Calculated properties

With MACE-MPA-0 (machine-learned potential), we obtain for a neutral Mg vacancy in wurtzite MgO (P63mc) (under +2.25% of biaxial strain in the (0001) plane, 36-atom cell, O-rich) (remark: doubtful: it relaxed to a cell whose proportions differ from the given one's by over 8%) a formation energy E_f of 1.73 eV.

With GGA-PBE, we obtain for the point defect Va(Cd)[0] in CdPbTe2 (R-3m) (28-atom cell, μi = μi(pure element)) a formation energy E_f of 1.27 eV.

With PET-MAD-S 1.6 (machine-learned potential), we obtain for the point defect Va(N)[0] (next to 3 Ta and 3 W) in W2TaN3 (P-6m2) (24-atom cell, μi = μi(pure element)) a formation energy E_f of 1.37 eV.

Calculations on the point defect Va(Sc)[0] in InCo6ScN2 (P4/mmm) (40-atom cell, μi = μi(pure element)) with GGA-PBEsol yield a formation energy E_f of 3.35 eV.

Calculations on the point defect Va(Ga)[0] in GaInO3 (R3c) (40-atom cell, μi = μi(pure element)) with GGA-PBEsol yield a formation energy E_f of 9.19 eV.

Calculations on the point defect Va(Si)[0] (next to 4 Ge, 2 Si, 4 Ti and 2 W) in Ti3WSi3Ge (Pm) (32-atom cell, μi = μi(pure element)) with GGA-PBE yield a formation energy E_f of 2.44 eV.

Calculations on the point defect Va(Ge)[0] in rutile GeO2 (P42/mnm) (24-atom host supercell, Ge-rich regime) with PBE+D3(BJ) (remark: doubtful: it includes the strain energy of another functional's geometry) yield a formation energy E_f of 11.38 eV.

With PET-OMat-S (machine-learned potential), we obtain for the point defect Va(H)[0] in KCsHCl (P4mm) (32-atom cell, μi = μi(pure element)) a formation energy E_f of 0.60 eV.